Calculations on 3C-germanium carbide with DFT (PBEsol) yield a bulk modulus of 186 GPa.